{"compound": "GaTa3N6", "space_group": "P-1", "method": "r²SCAN", "calculated minimum direct band gap [eV]": 2.47}
{"compound": "AgAs3Ni3", "space_group": "P63/m, #176", "method": "r2SCAN+rVV10", "ΔEf [eV atom⁻¹]": -0.13}
{"compound": "CuHfMoS4", "space_group": "Imma", "method": "HSE", "calculated minimum direct band gap [eV]": 1.42, "volumetric mass density [g/cm³]": 5.71, "E_compound − E_competing phases [meV/atom]": 51}
{"compound": "strontium arsenide", "space_group": "Cmcm, #63", "method": "r²SCAN", "net magnetic moment μ [μB per atom]": 0.00}
{"compound": "TiNbAsSe", "space_group": "Pmc21", "system": "(010) surface", "method": "GGA-PBEsol", "surface energy σ [J/m²]": 1.44}
{"compound": "AlCo2Zn", "space_group": "Fm-3m, #225", "method": "r²SCAN", "G-modulus [GPa]": 108, "E-modulus [GPa]": 264}
{"compound": "RaTi2Sb2", "space_group": "I4/mmm", "system": "(001) surface", "method": "r²SCAN", "work function Φ [eV]": 1.26}
{"compound": "CoMgS3Sn", "space_group": "Pnma, #62", "method": "r²SCAN", "volumetric mass density [g/cm³]": 3.68, "cohesive energy Ec [eV atom⁻¹]": 3.92}
{"compound": "MgNb", "space_group": "P4/nmm", "method": "r²SCAN", "net magnetic moment μ [μB per atom]": 0.00}
{"compound": "MnPt2", "space_group": "I4/mmm, #139", "method": "r²SCAN", "volume per atom [Å3/atom]": 14.8}
{"compound": "O4V3", "space_group": "I41/amd, #141", "method": "r²SCAN", "volumetric mass density [g/cm³]": 4.80, "E_compound − E_competing phases [meV/atom]": 8}
{"compound": "HfMg2V", "space_group": "P4/nmm, #129", "method": "r²SCAN", "E_compound − E_competing phases [meV/atom]": 17, "electronic DOS g(EF) [per eV per atom]": 0.57}
{"compound": "C6HfTi5 (10-1)", "space_group": "C2/m, #12", "method": "r²SCAN", "surface energy σ [J/m²]": 1.77}
{"compound": "MgZn2BeTe4", "space_group": "I-4", "system": "(001) surface", "method": "r²SCAN", "surface energy σ [J/m²]": 0.45}
{"compound": "Cd2Na6O8", "space_group": "P-6m2, #187", "method": "r2SCAN+rVV10", "net magnetic moment μ [μB per atom]": 0.00}
{"compound": "CsH6IrZn", "space_group": "Pnma, #62", "system": "treated as non-magnetic", "method": "r²SCAN", "volume per atom [Å3/atom]": 12.0}